DFT results

compound & symmetry & functional & volume [Å³/atom] \\
\hline
Ti$_{3}$Zn$_{2}$Ga & P4/mmm & r²SCAN & 15.3 \\